{"formula": "amorphous HfO₂ with 6.7 OH/nm²", "case": "reaction O-H* + Hf(MeCp)2Me(OMe) → O-Hf(MeCp)2(OMe)* + CH4 (Hf(MeCp)2Me(OMe) = methoxo(methyl)bis(methylcyclopentadienyl)hafnium) at a full inhibitor layer of acetylacetone (enol) (bound by Hacac + OH* → C5H7O2* + H2O; 3.3 per nm²), less one molecule per cell,, surface cell area 1.19 nm²", "xc": "HSE06-D3(BJ)//r²SCAN+rVV10", "remark": "not checked against measurements; one patch of a glass that a learned potential made; the separated products may be too high", "reaction energy from the separated reactants to the separated products [eV]": -1.05}
{"formula": "amorphous In-Ga-Zn-O (In:Ga:Zn = 4:1:1)", "case": "In atom (with a share of the trapped electrons; neighbours O at 2.14, 2.23 and 2.27 Å; nearest metal In at 2.88 Å; 3.55 Å from the defect) at interstitial H (charge -1; as a hydroxyl; nearest metals Zn at 2.2 Å, In at 2.4 Å, In at 2.6 Å, Ga at 2.7 Å and Zn at 3.2 Å)", "xc": "r²SCAN ΔSCF", "remark": "not checked against measurements; a learned potential made the glass; the structure isn't a minimum in HSE06; metals trap two of the electrons, and in HSE06 such forms are almost never as stable as charge +1; includes a lasting rearrangement of the glass; without the cell's charged background, about 0.2 eV higher per unit of positive charge", "E_B(In 3d) − ⟨E_B(In 3d, defect-free film)⟩ [eV]": -0.19}